{"formula": "silver palladium molybdenum oxide AgPdMoO5", "sg": "#15", "xc": "HSE06 hybrid DFT", "max abs(m) in O atomic spheres [μ_B]": 0.55, "max abs(m) in Pd atomic spheres [μ_B]": 0.29, "max abs(m) in Ag atomic spheres [μ_B]": 0.23}
{"formula": "rubidium tetrafluoroaurate (RbAuF4)", "sg": "#140", "case": "197Au Mössbauer spectrum", "xc": "r2SCAN meta-GGA", "Au Mössbauer ΔE_Q [mm/s]": -1.71, "zz component of the Au electric-field-gradient tensor in its principal axis system [×10²¹ V/m²]": -16.1, "η of the EFG at Au": 0.08}
{"formula": "monoclinic hafnium oxide", "sg": "#14", "case": "substitutional Gd impurity at the Hf site (Gd_Hf)", "xc": "r2SCAN with HSE06 band edges", "remark": "4f levels left out", "ε(0/-) − E_v [eV]": 0.73}
{"formula": "BaCu", "sg": "Pnma", "xc": "r2SCAN meta-GGA", "Fermi-level density of states [per eV per atom]": 0.43, "Sommerfeld parameter γ from the bare DOS at E_F [mJ/(mol K²)]": 2.02}
{"formula": "Ga4As3N", "sg": "#215", "case": "2p3/2 core orbital of gallium", "xc": "HSE06 hybrid DFT", "Fermi-level-referenced binding energy (BE) [eV]": 1113.73}
{"formula": "wurtz-stannite AgCd2GaSe4", "sg": "Pmn21", "xc": "r2SCAN+rVV10 and r2SCAN", "polaron-renormalised hole mass [m₀]": 0.71}
{"formula": "NaOsO4", "sg": "I41/a", "xc": "r2SCAN meta-GGA", "zz component of the Os electric-field-gradient tensor in its principal axis system [×10²¹ V/m²]": -9.67, "η of the EFG at Os": 0.00}
{"formula": "potassium silver cadmium fluoride K3AgCd2F9", "sg": "#164", "xc": "r2SCAN meta-GGA", "Curie temperature [K]": 116}
{"formula": "intermetallic Pu2Ir3Zn", "sg": "#166", "xc": "r2SCAN meta-GGA", "zz component of the Ir electric-field-gradient tensor in its principal axis system [×10²¹ V/m²]": 26.9, "η of the EFG at Ir": 0.92, "Ir quadrupolar coupling magnitude [MHz]": 532, "highest NQR transition frequency for Ir [MHz]": 301}
{"formula": "intermetallic La3Au2", "sg": "#127", "case": "197Au Mössbauer spectrum", "xc": "r2SCAN meta-GGA", "Au Mössbauer ΔE_Q [mm/s]": 2.55, "zz component of the Au electric-field-gradient tensor in its principal axis system [×10²¹ V/m²]": 23.7, "η of the EFG at Au": 0.29}
{"formula": "intermetallic Y8FeGa2", "sg": "#12", "xc": "r2SCAN meta-GGA", "number of interstitial electrons per formula unit": 0.18}
{"formula": "PtAlTe4", "sg": "C2/m", "xc": "r2SCAN+rVV10", "zz component of the Pt electric-field-gradient tensor in its principal axis system [×10²¹ V/m²]": 5.05, "η of the EFG at Pt": 0.16}